{"formula": "monoclinic Al3CuO6", "sg": "No. 10", "xc": "r2SCAN meta-GGA", "net magnetic moment μ [μB/atom]": 0.00}
{"formula": "monoclinic NiGe2O5", "sg": "No. 8", "xc": "r²SCAN+U", "net magnetic moment μ [μB/atom]": 0.00}
{"formula": "trigonal ReTi9Sr6O26", "sg": "No. 164", "xc": "r²SCAN+U", "net magnetic moment μ [μB/atom]": 0.00}
{"formula": "monoclinic ordered CoSn0.5Ge0.5", "sg": "No. 14", "xc": "r2SCAN meta-GGA", "net magnetic moment μ [μB/atom]": 0.00}